Computed values

compound  system  method  remark  ε(0/-1) − E_VBM, GaAs [eV]  ε(0/-2) − E_VBM, GaAs [eV]  ε(-1/-2) − E_VBM, GaAs [eV]
an O vacancy near the interface of Al2O3 on As-terminated GaAs(001)  1.8 Å into the amorphous Al2O3 from interface 1, the upper As-terminated (001) face of GaAs against Al2O3, at a site bonded to 3 Al  HISS  one site in one model; one charge is only metastable; the glass itself may hold the carrier; the same calculation in HSE06 missed its lab check  1.68  1.67  1.67